Simulation summary

cubic BAs (F-43m), Na on B's site, charge -2, Na relaxed off the site, like an interstitial beside a vacancy, no free-carrier scattering, 1e20 defects/cm³
functional: PBEsol (partly with r2SCAN force constants) + T-matrix and Boltzmann transport
remark: the same calculation in r2SCAN missed its lab check on dopants that give free carriers; from a small supercell, whose images affect the defect strongly; rough, as a distortion around the defect is nearly unstable
avg. phonon-defect scattering rate (ΔIFC only, f = 1.5 THz): 3.5 ns⁻¹
avg. phonon-defect scattering rate (ΔIFC only, f = 2 THz): 84 ns⁻¹
avg. phonon-defect scattering rate (ΔIFC only, f = 3 THz): 140 ns⁻¹
avg. phonon-defect scattering rate (ΔIFC only, f = 4 THz): 140 ns⁻¹
avg. phonon-defect scattering rate (ΔIFC only, f = 6 THz): 94 ns⁻¹
avg. phonon-defect scattering rate (ΔIFC only, f = 8 THz): 87 ns⁻¹

hexagonal lanthanum(III) oxide (P-3m1, #164), carbon at the oxygen position, spin state with total moment 0 μB for defect charge +6 and 1 μB for defect charge +5, metastable form of the defect at charge +6
functional: HISS
remark: one charge is never the lowest (negative U); an unsure charge correction; the host also self-traps holes; such values missed their lab check
vertical optical emission energy, defect to valence band, charge +5 before capture: 0.99 eV
Franck-Condon photoionization energy for hole release from charge +6: 5.10 eV

Si impurity at the Sigma 11 (332) symmetric tilt boundary about [1-10] in fcc Cu, areal solute density 1/1.20 nm⁻²
functional: PBEsol
remark: the same calculation in r2SCAN missed its lab check
solute segregation energy to the lowest-energy site from a substitutional site in bulk Cu (negative if bound): -0.21 eV

α-cristobalite SiO2(101) with 4.9 NH2 per 100 Å², etch step (*O)SiF3 + HF(g) + NH3(g) → *OH + NH3(g) + SiF4(g) (HF breaking the last Si-O back bond, with NH3 as the proton's relay; once the site has reacted with 2 HF), 1.63 nm² slab model
functional: RPBE//r2SCAN+rVV10
remark: not checked against measurements; the surface is metastable, as it has a lower form
ΔE_ads of the co-adsorbed reactant pair (negative if favorable): -0.61 eV
energy of reaction for infinitely separated reactants and products: -0.17 eV
ΔE_rxn (separated reactants → separated products, best site found): -0.45 eV
reaction energy from separated reactants to adsorbed products: -0.33 eV

perovskite BaZrO3 with 1 substitutional Ba_Zr and 1 V_O in 8 formula units, lowest-energy config. found, stress = 0, SG P1, pseudocubic a ≤ b ≤ c, single domain, 0 K, const. strain
functional: PBEsol
remark: not checked against measurements; the cell is polar, so this may be a frozen ferroelectric's response
large-signal permittivity along c over ±1 MV/cm: 48.4
electric polarisation induced by a 1 MV/cm field in the less polarisable sense of the c axis: 3.89 μC cm⁻²
stored energy density at 1 MV/cm along c (stiffer field polarity): 1.91 J/cm³
dielectric polarization induced by a c-axis bias of 1 MV/cm of the softer polarity: 4.50 μC cm⁻²
stored energy density W at E = 1 MV/cm (E ∥ c, softer sense): 2.32 J/cm³

reaction Ir(EtCp)(chd)* → Ir(cyclo[C(CHCH3)CHCHCHCH])(chd)* + H* on Ir(111) precovered with 5.6 NH per nm², 1.61 nm² cell, chd: 1,3-cyclohexadiene
functional: harmonic transition-state theory on rev-vdW-DF2
remark: this method missed its lab check on clean surfaces' barriers; the barrier may be too high, as the path starts above the reactants' lowest state; counts from the reactant's rearranged layer; the top may be too high, as its layer is in a higher form than the reactant's; the search may have missed a lower arrangement of the layer; may be too fast, as any rise to the separated fragments isn't counted
log₁₀ of the reaction probability per gas-surface collision at 300 °C, without blocking by the layer: -9.7

gaseous Ir(EtCp)(C2H4)2, name: (ethylcyclopentadienyl)bis(ethylene)iridium
functional: G0W0@ωB97X-D3(BJ)//ωB97X-D3(BJ)
remark: not checked against measurements
EB of occupied level 13 (numbered from the HOMO, degenerate levels grouped): 13.7 eV
EB of occupied level 14 (numbered from the HOMO, degenerate levels grouped): 14.1 eV
EB of occupied level 15 (numbered from the HOMO, degenerate levels grouped): 14.5 eV
EB of occupied level 16 (numbered from the HOMO, degenerate levels grouped): 15.6 eV
EB of occupied level 17 (numbered from the HOMO, degenerate levels grouped): 17.0 eV
EB of occupied level 18 (numbered from the HOMO, degenerate levels grouped): 17.9 eV

hydrogen adatom on Si-terminated IrSi(011) (lattice axes b < a < c) bearing 19.1 preadsorbed Ir atoms per square nanometre, lateral cell area: 1.57 nm²
functional: optB88-vdW//rev-vdW-DF2
remark: the same calculation in rev-vdW-DF2 missed its lab check on clean surfaces
formation energy relative to H2(g): -0.72 eV
adsorption energy difference from the bare surface (positive if weaker): -0.43 eV

reaction RhCl(CO)2* → RhCl(CO)* + CO* on Si-terminated MnP-type RhSi(011) (axes b < a < c) precovered with 7.6 Cl per nm², lateral cell area: 1.58 nm²
functional: RPBE//rev-vdW-DF2
remark: the layer rearranges into a higher form than its reference, and a lower one may exist
change in transition-state energy from the clean surface, with both energies relative to the gas: 2.90 eV

TS2 of Zr–N bond breaking by HF(aq), Zr(OH)3–NHZr(OH)3 model cluster of an oxidized Zr nitride surface, 3 further explicit waters, etchant at 1 mol/L, a path on which the metal first binds the new group; at this point: Zr-N breaks
functional: ωB97M-V/SMD//B3LYP-D4
WBI of the Zr–N bond to the leaving group: 0.06
partial charge on the central Zr from IAO population analysis: 1.82 e
leaving-nitrogen IAO charge: -0.97 e

amorphous In-Ga-Zn oxide (In:Ga:Zn = 4:1:1), O atom (bonded to 4 In; 2.68 Å from the defect) at interstitial H (charge -1; as H on metal; nearest metals In at 1.9 Å, In at 2.0 Å, In at 2.7 Å, In at 2.9 Å and In at 3.5 Å)
functional: r²SCAN
remark: not checked against measurements; a learned potential made the glass; usually not the lowest form at this charge; without the cell's charged background, about 0.2 eV higher per unit of positive charge; with the core hole its sign may differ
initial-state contribution to the O 1s binding energy shift from the average over O atoms in the defect-free film: 0.25 eV
defect-induced initial-state shift in the O 1s binding energy of the same atom: -0.10 eV

4H-silicon carbide (P6_3mc, #186), chromium at the carbon position, polytype 4H, cubic-like (k) C position, uncharged, 2 unpaired e⁻, Cr displaced on relaxation to an interstitial-like position next to the vacated site, 1E20 defects/cm3, directional mean
functional: PBEsol (partly with r2SCAN force constants) + T-matrix and Boltzmann transport
remark: the same calculation in r2SCAN missed its lab check; leaves out scattering by the defect's spin or reorientation; from a small supercell, whose images affect the defect strongly
κ_lat at room temperature with the defects modeled as pure mass disorder: 241 W/(m·K)
κ_lat at room temperature with the defect modeled as a pure force-constant perturbation: 175 W/(m·K)

cation-codoped polar orthorhombic ZrO2 containing Y (6.25% of cation sites) and Nb (6.25% of cation sites), Zr28Y2Nb2O64 SQS (one configuration), (001) film strained biaxially by +2%, collective polarization reversal, anions crossing the cation planes, Pbcm-mediated
functional: HSE06 on r2SCAN+rVV10 geometries
calculated energy band gap (at the transition state): 4.44 eV

bare Ta(110) slab, C atom (in C2H6Ga; bonded to 3 H and Ga, and to Ta of the surface) of the adsorbed product of the step GaMe3 → GaMe2* + Me*, θ = 0.81 nm⁻²
functional: r2SCAN ΔSCF on r2SCAN+rVV10 geometries
remark: its lab check passed, but had no case like this; the product may have lower forms
binding energy of the C 1s photoemission line (zero at the Fermi level, calibrated using one measured line): 283.62 eV

an O vacancy near the interface of HfO2/SiO2 on Si(001) (model 2), 3.1 Å into the amorphous HfO2 from interface 3, the second interface of SiO2 with HfO2, at a site bonded to 3 Hf, Fermi level at the VBM of Si, against O2 molecules
functional: HISS
remark: one site in one model; a nearby site is lower; a lower state of another sort isn't counted; includes a wider rearrangement of the stack; not converged with the cell's size; a lower structure may be missing; not checked against measurements
formation energy for a defect charge of +2: 4.31 eV

Te-site-doped CdTe (F-43m) with 4.5×10²⁰ Sb atoms per cm³ (3.12% of that sublattice), neutral dopants in a periodic supercell, lattice constants fixed at the undoped r2SCAN+rVV10 values, without SOC
functional: LAK on r2SCAN geometries
remark: not checked against measurements; the mass is rough, as the band is strongly mixed
carrier group velocity at the Fermi surface divided by that of the pristine host band, corrected for the array's zone folding: 0.98